Computed values

Ag2O(100) (Pn-3m) with an Au(100) (Fm-3m) overlayer was studied in r2SCAN+rVV10, where its shortest nearest-neighbor distance across the interface equals 2.17 Å. Within dielectric-dependent PBE0, Nb0.8Si0.2O2.4 in contact with 4H-SiC (remark: a learned potential made the glass) is found to have a calculated gate dielectric bandgap of 5.70 eV. Within r2SCAN+rVV10, YCuS2(001) (Pnma) with a NaYS2(10-11) (R-3m) overlayer, fit 2 is found to have a work of separation of 0.496 J/m2, a shortest nearest-neighbor distance across the interface of 2.25 Å and an interface dipole barrier of -0.707 eV. single-layer WSe2 on a Fe(100) electrode was studied in r2SCAN+rVV10 with HSE06 band edges (remark: this method failed a lab check: a barrier's change between two contacts, against spectra), where its n-type SBH equals 0.513 eV and its p-type SBH equals 1.24 eV. the CaNb2O6(010) (Pbcn)/Al2O3(01-12) (R-3c) heterointerface was studied in r2SCAN+rVV10 with HSE06 band edges, where its VBO (film relative to the substrate) equals -0.599 eV and its CBO (film relative to the substrate) equals -3.51 eV. Within r2SCAN+rVV10, P-6m2 GaSe(0001) on Fm-3m CaF2(111) is found to have a work of separation of 0.322 J/m2, a shortest nearest-neighbor distance across the interface of 3.34 Å and an interface dipole barrier of -0.272 eV. Within r2SCAN+rVV10 with HSE06 band edges, C2/m NbAs2(10-1) on Fm-3m LaP(100) (remark: this method failed a lab check: a barrier's change between two metals on one substrate) is found to have an n-type SBH of -0.412 eV and a p-type SBH of 0.486 eV. Within r2SCAN+rVV10 with HSE06 band edges, the BeS(110) (F-43m)/Al2O3(01-12) (R-3c) heterointerface is found to have a VBO (film relative to the substrate) of 3.02 eV and a CBO (film relative to the substrate) of -1.10 eV. C40 NbSi2 (P6222) was studied in DFT (r2SCAN), where its work of adhesion at the interface with Al(111) calculated with the r2SCAN functional equals 2.78 J/m2, its specific interfacial energy in contact with aluminum (111) using the r2SCAN functional equals 0.56 J/m2 and its ratio of work of adhesion to work of cohesion for the interface with Al(111) (DFT-r2SCAN) equals 1.47. Within r2SCAN+rVV10, 4H SiC(0001)A with a HfS2(0001) (P-3m1) overlayer is found to have a shortest nearest-neighbor distance across the interface of 2.34 Å. Within r2SCAN+rVV10 with HSE06 band edges, the CaO(001)/Ru(0001) interface is found to have an n-type SBH of 2.60 eV. Zn4SeS3 (I-42m) was studied in DFT (r2SCAN), where its enthalpy of formation equals -0.94 eV atom⁻¹. CuTiGeAs (#129) was studied in DFT (r2SCAN), where its shear modulus of elasticity equals 71 GPa and its Young's modulus (Y) equals 178 GPa. ZnSe(110) (F-43m) with a SiC2N4(110) (Pn-3m) overlayer was studied in r2SCAN+rVV10, where its work of separation equals 0.787 J/m2, its shortest nearest-neighbor distance across the interface equals 2.00 Å and its interface dipole barrier equals 0.280 eV. single-layer WSe2 on a NiAl(110) electrode was studied in r2SCAN+rVV10 with HSE06 band edges (remark: this method failed a lab check: a barrier's change between two contacts, against spectra), where its n-type SBH equals 0.712 eV and its p-type SBH equals 1.04 eV. Within r2SCAN+rVV10, C2/c Pd5B2(100) on C2/c SnNb2O6(100) (remark: this method failed a lab check: work of separation) is found to have a work of separation of 1.42 J/m2. Pr2O2Se(01-11) (P-3m1) with an Al(100) (Fm-3m) overlayer was studied in r2SCAN+rVV10, where its shortest nearest-neighbor distance across the interface equals 1.84 Å and its interface dipole barrier equals 1.29 eV. Within r2SCAN+rVV10, P4/mmm PdHg(101) on Pnnm RuSb2(010) is found to have a shortest nearest-neighbor distance across the interface of 2.71 Å and an interface dipole barrier of 0.0368 eV. Within r2SCAN+rVV10 with HSE06 band edges, single-layer WSe2 on a TaN(100) electrode (remark: this method failed a lab check: a barrier's change between two contacts, against spectra) is found to have an n-type SBH of 0.429 eV and a p-type SBH of 1.32 eV. Within r2SCAN+rVV10 with HSE06 band edges, F-43m InP(110) on P-4m2 AlGaAs2(100) [zincblende (110)] is found to have a VBO (film relative to the substrate) of -0.156 eV and a CBO (film relative to the substrate) of -0.524 eV. the InxAl1−xN (x = 0.25)/In0.0625Al0.4375Ga0.5N interface, pseudomorphic on GaN(0001) was studied in HSE06 + spin-orbit coupling, where its calculated E_g(second layer) equals 3.83 eV. TaRuSb(110) (F-43m) with a PtCoO2(01-12) (R-3m) overlayer was studied in r2SCAN+rVV10, where its shortest nearest-neighbor distance across the interface equals 2.01 Å and its interface dipole barrier equals 0.888 eV. the YF3(010)/Bi(0001) interface was studied in r2SCAN+rVV10, where its film–substrate separation equals 3.03 Å. CaGa2As2(10-14) (R-3m) with a NiS(10-11) (R3m) overlayer was studied in r2SCAN+rVV10 (remark: this method failed a lab check: work of separation), where its work of separation equals 0.810 J/m2.